First-principles data

Compound; Space group; Functional; Shear modulus (VRH average) [GPa]; VRH Young's modulus [GPa]; C11 [GPa]; C12 [GPa]; C13 [GPa]; C33 [GPa]
Sr₃Ag₂Cu₂P₄; P-3m1; PET-OMat-S (machine-learned potential); 25.83; 67.77; 112.2; 52.43; 31.10; 93.82